AgIn2NiBiSb (#5) by r2SCAN (remark: without LO-TO splitting) → top optical phonon 150 cm-1
Ba2AuO2I (#166) by mBJ → calculated smallest direct gap 3.252 eV
Y2ZnIn3 (#8), constrained to the Ca2ZnIn3 lattice by HSE06 → calculated band gap 0.00 eV
CaAgSeCl (#166), -1.5% biaxial strain parallel to (0001) by HSE06+D3 → lattice constant a 4.208 Å, lattice constant c 38.35 Å, density 4.444 g/cm³, mean distance to the nearest neighbour 2.731 Å, shortest distance from Se to its first shell of neighbours 2.698 Å, longest distance from Se to its first shell of neighbours 2.942 Å
Ru2TiCN2 (#139) by r2SCAN → density of states within about 0.2 eV of the Fermi level 1.039 states/eV per atom
ZnSiN2 (#156) by r2SCAN → lattice constant a 3.045 Å, lattice constant c 5.221 Å, density 4.813 g/cm³, mean distance to the nearest neighbour 1.776 Å, shortest distance from Zn to its first shell of neighbours 1.942 Å, longest distance from Zn to its first shell of neighbours 2.101 Å
FePtNi10 (#12), -0.8% uniaxial deformation along [010] by SevenNet-0 (machine-learned potential) → lowest optical phonon at the zone centre (negative if imaginary) 90.88 cm⁻¹
HfZrO4 (#31) by r²SCAN+D3(BJ) (remark: doubtful: it includes the strain energy of another functional's geometry) → energy of mixing from HfO2 and ZrO2 in the Pnma structure 0.509 meV/atom
In2Ga3BP6 (#25) by PET-MAD-S 1.6 (machine-learned potential) → volume 20.3 Å³/atom
YSc2InN4 (#25), +2% biaxial strain parallel to (010) by optPBE-vdW → energy relative to the unstrained cell 9.757 meV/atom, mean in-plane stress, positive in tension 5.859 GPa
CaRhGe3 (#107) by optB88-vdW (remark: doubtful: it includes the strain energy of another functional's geometry) → energy of formation -0.52 eV/atom
PbB2HfSe6 (#148) by r²SCAN+rVV10 → mean electron mass 0.37 m_e